{"formula": "MeOH adsorbed on Mo(110), with half a layer of O in threefold hollows (2×1)", "case": "coverage 0.89 per nm², intact", "xc": "r²SCAN+rVV10", "shortest bond length between an O atom of the adsorbate and an Mo atom of the surface [angstrom]": 2.40, "maximum adsorption-induced C–O bond length change [angstrom]": 0.035, "maximum adsorption-induced O–H bond length change [angstrom]": 0.014, "maximum adsorption-induced C–H bond length change [angstrom]": -0.007}